1. amorphous InGaZnO4 of low density (5.53 g/cm³), O atom (bonded to 1 In, 2 Ga and 1 Zn; 2.93 Å from the defect) at an O vacancy holding two H (charge 0; as two H on metals; the missing O was bonded to 1 In and 2 Ga; nearest metals Ga at 1.6 Å, In at 2.2 Å, Ga at 2.5 Å, Zn at 2.9 Å and Ga at 3.6 Å): LAK on r2SCAN geometries (remark: such values missed their lab check; a learned potential made the glass) ¹⁷O C_Q 2.28 MHz